Computed values

When orthorhombic Au₃Pt₃Mn₂ (space group Pmmm, No. 47) is calculated with vdW-DF-cx, the net magnetization is 1.15 μ_B/atom.